Computed values

- Pd2SnSr5 in Fmmm, neutral tin self-interstitial (Sn_i), 32-atom cell, from the pure elements: rev-vdW-DF2 (remark: doubtful: it includes the strain energy of another functional's geometry) formation energy 0.02 eV
- CaCu2P2 in P4/nmm, (1 0 0) slab, 7.9 Å film: r2SCAN surface energy 0.92 J/m²
- C3N5Nb5V3 in P3m1: PBEsol+DMFT largest long-lived d-shell local moment in the paramagnetic state 0.236 μB, max. instantaneous d moment 1.739 μB
- BaZn2Al5 in Immm, (100) surface, 8.5 Å film: r2SCAN surface energy 0.70 J/m²
- As2Ga4PSb in P3m1, tin-on-antimony substitution (Sn_Sb) (site 1 of 2), 1 in 6: PBEsol ΔE_sub 0.39 eV
- Ag3Au4Cd2 in C2/m: PBEsol (remark: doubtful) density of states within about 0.4 eV of the Fermi energy 0.254 states/eV per atom
- Fe6GaN2Ni in Fm-3m, neutral nickel-on-gallium antisite defect (Ni_Ga), 40-atom cell, from the pure elements: r²SCAN+rVV10 formation energy 0.09 eV
- In2HfO5 in Cmcm, (001) surface, 5.4 Å film: HISS+SOC CBM depth below vacuum 3.11 eV
- Cu3Ir4Ni3Pt4 in P1: HISS density of states within about 0.4 eV of the Fermi energy 0.623 states/eV per atom
- AgFPbSe in P4/nmm, (1 0 0) slab, 12.3 Å film: optB88-vdW (remark: doubtful: it includes the strain energy of another functional's geometry) surface energy 0.67 J/m²
- MgMnSi in P4/nmm: PBEsol+DMFT largest long-lived d-shell local moment in the paramagnetic state 1.742 μB, max. instantaneous d moment 2.477 μB
- La4PtNi3 in Pmm2: PBEsol calculated energy gap 0.00 eV
- HgSe2Sn in R3m, isolated sheet, 1 layer: MS2 (remark: doubtful) CBM depth below vacuum 4.32 eV
- GeS4Se6Sn4 in Cm, isolated sheet, 2 layers: LDA CBM depth below vacuum 5.76 eV
- GaO (gallium(II) oxide), (110)-oriented slab, about 9 Å thick: PBEsol a-axis lattice constant 4.894 Å, lattice parameter b 8.694 Å, nearest-neighbor distance averaged over all atoms 1.861 Å, geometric thickness (center to center of the outermost atoms) 7.563 Å
- GaInSe3 in C2/m, neutral gallium-on-indium antisite defect (Ga_In), 30-atom cell: r²SCAN+D3(BJ) mean radial shift ⟨Δr⟩ of the defect's first neighbours (negative if inward) -0.127 Å, largest displacement magnitude among host-lattice atoms 0.184 Å
- AlGa3In3Sb7 in Cm: HSE06 calculated largest energy gap near the Fermi level 0.617 eV, calculated ε(lowest unoccupied) − ε(highest occupied) 0.617 eV
- Y6CoSn2 in P31m: r2SCAN a-axis lattice constant 8.185 Å, c-axis lattice parameter 4.221 Å
- CuO7P2Pd in C2, fluorine-on-oxygen substitution (F_O) (site 3 of 4), 1 in 21: r2SCAN (remark: not the ground state; doubtful: it includes the strain energy of another functional's geometry) ΔE_sub -0.30 eV
- Al6Cu3Ni in P3m1, (11-20) slab, 8.2 Å film: r2SCAN nearest-neighbor distance averaged over all atoms 2.424 Å, film thickness (nucleus to nucleus) 6.470 Å, shortest nearest-neighbor distance 2.331 Å
- Pt4SSe9V in P3m1, antimony-on-selenium substitution (Sb_Se) (site 8 of 9), 1 in 27: PET-OMat-S (machine-learned potential) (remark: doubtful: it includes the strain energy of another functional's geometry) ΔE_sub 0.48 eV
- Pb3SSe5Sn2 in C2/m: r2SCAN formation enthalpy -0.49 eV/atom
- CsGdS2 in P63/mmc, Bi substituting for S, 1 in 16: PBEsol (remark: doubtful: the run may have ended in a false, metastable or unconverged electronic or spin state) calculated largest energy gap near the Fermi level 0.876 eV
- S10Sn3Zr2 in P-3m1, indium-on-tin substitution (In_Sn) (site 2 of 2), 1 in 9: RS-DDH calculated largest energy gap near the Fermi level 1.280 eV, calculated ε(lowest unoccupied) − ε(highest occupied) 0.000 eV, net magnetic moment of the simulation cell (spin only) 1 μB, maximum local spin moment 0.115 μB